Computed values

A (11-22) slab of AlFe3Tb2 (space group P63/mmc) was studied in r2SCAN, where its surface energy equals 1.46 J/m².
The (0001) surface of ZnIn22SnO32 (space group R3m) was studied in r2SCAN+rVV10, where its surface energy equals 0.71 J/m².
Within r2SCAN, ThPt2Se4 (space group P4/mnc) is found to have an energy of formation of -0.97 eV per atom.
KMgI3 (space group Pnma) was studied in r2SCAN+rVV10, where its energy of formation equals -1.41 eV per atom.
Within r2SCAN+rVV10, MoTe3O9 (space group P21) is found to have a net moment of 0.00 μB per atom.
Ta3ScO6 (space group P6322) was studied in r2SCAN, where its bulk modulus equals 182 GPa.
CoZn4S5 (space group I-4) was studied in r2SCAN, where its density equals 4.13 g/cm³, its energy above competing phases equals 13 meV/atom and its cohesive energy equals 3.41 eV/atom.
Within r2SCAN, the (001) surface of TiCr2SiB4 (space group Pmmm) is found to have a work function of 5.04 eV.
Within PBE0, SrClF3 (space group P-6m2) is found to have a calculated band gap of 5.84 eV.
Ag3Cs7 (space group P-3m1) (spin-orbit: if heavy) was studied in anisotropic Eliashberg theory in r2SCAN (remark: relaxed again to a volume 9% larger than its try's), where its superconducting temperature by anisotropic Eliashberg theory in r2SCAN, with any correction for spin-orbit coupling equals 0.0 K.
Within r2SCAN, InCsTe2 (space group I-4m2) is found to have a density of 5.12 g/cm³, an energy above competing phases of 53 meV/atom and a cohesive energy of 2.79 eV/atom.
Within HSE06, CoOs2P6 (space group P-1) (wavelength: 248) is found to have a refractive index at 248 nm on HSE06's bands of 3.82 and a birefringence at 248 nm on HSE06's bands of 0.353.
A (101) slab of ScAgS2 (space group I41/amd) was studied in r2SCAN, where its surface energy equals 0.37 J/m².
Within a fit to the RPA's screening (on r2SCAN's bands), TaK2SbO6 (space group P23) is found to have an inverse range of the screening of 1.34 Å⁻¹.
Within r2SCAN+rVV10, a (001) slab of TcReSe2S2 (space group P-1) is found to have a surface energy of 0.18 J/m².
NaCs2SbCl6 double perovskite was studied in rev-vdW-DF2, where its density equals 3.34 g/cm³ and its energy above competing phases equals -2 meV/atom.
NaLiZnS2 (space group P3m1) was studied in r2SCAN, where its bulk modulus equals 46 GPa.
AgYO2 (space group P21/c) was studied in r2SCAN, Reuss's bound at 300 K, where its Reuss bulk modulus at 300 K by r2SCAN equals 112.0 GPa.
FeB-type zirconium monogermanide was studied in r2SCAN, where its volume equals 18.8 Å³ per atom.
Within AMSET without the carriers' screening of phonons (r2SCAN's bands fitted to HSE06's, with spin-orbit coupling), Na2InAlSn4 (space group P21) (temperature: 900, bands: hse06, carriers: electrons, doping: 19) is found to have a share of polar phonons in the pure crystal's scattering of electrons at 900 K of 88 %, a rate at which polar phonons scatter electrons in the pure crystal at 900 K of 33.7 per ps and a Seebeck coefficient with 10¹⁹ electrons per cm³ at 900 K by AMSET of -319 μV/K.
Within r2SCAN+rVV10, SnAu2BaS4 (space group I222) is found to have an energy of formation of -0.87 eV per atom.
MoTiN2 (space group Pmmn) was studied in r2SCAN, where its density equals 7.39 g/cm³, its energy above competing phases equals 51 meV/atom, its cohesive energy equals 6.17 eV/atom and its states at Fermi level equals 0.17 per eV per atom.
Bi2InCsSb2 (space group Pnma) was studied in r2SCAN, where its bulk modulus equals 20 GPa.
Within r2SCAN, MgYSi2O5N (space group C2) is found to have an energy of formation of -3.01 eV per atom.